HfZrO4 (Cmmm), substitutional B on the Hf site (B(Hf)) by G0W0 from r2SCAN + r2SCAN relaxation energies (remark: the host's gap may be too narrow; the carriers probably lie mostly on the host's atoms; not converged with the cell's size; not checked against measurements) → E(+3/+2) - E_VBM 1.25 eV
gas-phase reaction Mo(N(CH3)2)4 + HOSiH2OSiH2OH → Mo(OSiH2OSiH2OH)(N(CH3)2)3 + HN(CH3)2, second reactant: a molecular model of a pair of neighbouring silanols; surface modeled: silica by PW6B95-D3(BJ)//ωB97X-D3(BJ) (remark: not checked against measurements) → ΔH_r(T = 298 K) -58.4 kJ/mol
ZnInGaO4 (R3m), substitutional Sb on the Ga site (Sb(Ga)), ordered model, neutral, averaged over directions by r2SCAN + T-matrix and Boltzmann transport (remark: this method missed its lab check; the real, disordered material conducts heat much less well; rough, as an atom is too loosely held to be harmonic) → defect concentration giving Δκ_L/κ_L,0 = −10% at 300 K 5.2e+18 cm^-3, defect concentration giving Δκ_L/κ_L,0 = −50% at 300 K 1.6e+20 cm^-3
N-(trimethylsilyl)dimethylamine on clean Ta(110), coverage 0.81 per nm², intact by rev-vdW-DF2 → shortest interfacial N-Ta bond, adsorbate N to substrate Ta 2.44 Å
interstitially incorporated N2 molecule in amorphous indium-zinc oxide (In:Zn molar ratio of 2:1), charge 0, as an N2 molecule, with N bonded to In at 2.61 Å, and N bonded to no metal by r2SCAN meta-GGA (remark: a learned potential made the glass) → bond distance R_N–N 1.096 Å, highest local vibrational mode frequency of the defect (harmonic, frozen host) 2349 cm^-1, average Bader charge of those N atoms -0.07 e
aqueous acid–base equilibrium [WO(O2)2(H2O)2] ⇌ H⁺ + [WO(O2)2(OH)(H2O)]⁻, ligand, in any protonation state: peroxide by PBE0-D3(BJ)/SMD//B3LYP-D4 with 12 explicit outer waters (remark: the same calculation in ωB97M-V/SMD missed its lab check; the method's mean absolute error on like measurements is 2.2 log units) → pK_a at 25 °C 0.1
gas-phase ion-pair formation e⁻ + ReO(OMe) → ReO⁻ + OCH3⁺ (rearranged) + e⁻ by ωB97M-V//ωB97X-D3(BJ) (remark: not checked against measurements) → thermodynamic energy threshold E_thr at 0 K 10.17 eV
otherwise clean Si(001)-(2×1) surface, reaction SiHCl2* → SiCl2* + H* (decomposition of an adsorbed fragment; the group's H moves to a surface Si atom that is three or more bonds from its site, and its Si atom bonds to a surface Si atom that is two bonds from its site) at the two atoms of one dimer (Si-SiHCl2 and Si-H), 2.36 nm² cell by r2SCAN+rVV10 (remark: this method missed its lab check on barriers; a lower path may exist) → E_a from the start of the path 1.52 eV, reverse activation energy 2.46 eV, overall kinetic barrier (largest cumulative energy climb between any state and a later one) 1.52 eV
reaction of the silicon oxynitride model cluster Si(OSiH3)2(OH)-NHSiH3 with H3PO4 in water to break the Si–N bond, 3 further explicit waters, etchant at 1 mol/L, associative path by ωB97M-V/SMD//B3LYP-D4 (remark: this method missed its lab check; the change with temperature is unreliable; ωB97M-V's Si-N barriers are far below those from measured etch rates) → ΔG‡(80 °C, largest rise from reactants or any earlier minimum) 51.3 kJ/mol, decadic logarithm of the Eyring–Polanyi rate per bond in s⁻¹ at 80 °C with etchant at 1 mol dm⁻³ 5.3, ΔG‡(160 °C, largest rise from reactants or any earlier minimum) 68.0 kJ/mol, decadic logarithm of the Eyring–Polanyi rate per bond in s⁻¹ at 160 °C with etchant at 1 mol dm⁻³ 4.8
polar orthorhombic (Pca21) HfO2 with Sr on 3.12% of the cation sites and compensating vacancies on 1.56% of the O sites, stress-free, one quasi-random Hf31SrO63 cell, uniform polarization reversal with the polar and spacer layers swapping roles by HSE06 on r2SCAN+rVV10 geometries (remark: not checked against measurements; may be too low, as this method's own top may lie elsewhere; another path to the same state is lower) → ferroelectric switching barrier 56.6 meV per formula unit
amorphous In-Ga-Zn oxide (In:Ga:Zn = 3:1:2), In atom (bonded to 5 O and 1 H; to 6 O without the defect; 2.10 Å from the defect) at an O vacancy holding two H (charge 0; as two H on metals; the missing O was bonded to 2 In and 1 Ga; nearest metals In at 1.8 Å, Ga at 2.1 Å, In at 2.4 Å, Ga at 3.1 Å and Zn at 3.4 Å) by LAK on r2SCAN geometries (remark: such values missed their lab check, which had only other elements; a learned potential made the glass; includes a lasting rearrangement of the glass) → C_Q(¹¹⁵In) -185 MHz
TiSi (Pnma), free-standing 0.91 nm thick (010) film, 5 atomic layers, 300 K, current along [100] by RPBE on rescaled r2SCAN geometries (remark: not checked against measurements; very sensitive to the Fermi level) → ballistic conductance per unit width 1.70 G₀/nm, ballistic conductance per unit cross-sectional area 0.144 ×10¹⁵ S/m², ballistic conductance per unit area relative to bulk 0.592, electrical conductivity normalized to the bulk value for the same constant relaxation time 0.274